Calculated properties

Formula  Functional  Remark  Result
GaSb/In0.375Ga0.625As0.3125Sb0.6875 heterojunction on GaSb(110)  HSE06 + spin-orbit coupling  -  conduction band discontinuity ΔEc (positive if higher in In0.375Ga0.625As0.3125Sb0.6875) -0.397 eV; valence band discontinuity ΔEv (positive if higher in GaSb) 0.116 eV; calculated band gap Eg of GaSb 0.593 eV; calculated band gap Eg of In0.375Ga0.625As0.3125Sb0.6875 0.312 eV
AlxGa1−xAs (x = 0.375)/Hg0.25Zn0.625Mg0.125S0.5Se0.5 heterojunction on GaAs(110)  HSE06 + spin-orbit coupling  this method failed a lab check: barrier for electrons  conduction band discontinuity ΔEc (positive if higher in Hg0.25Zn0.625Mg0.125S0.5Se0.5) -0.766 eV